DFT results

Compound & Symmetry & System & Functional & Computed bandgap energy [eV] \\
\hline
Zr$_3$TiZn$_8$ & R3m & uniaxial strain ∥ [0001]: +2.25% & DFT-LDA & 0.00 \\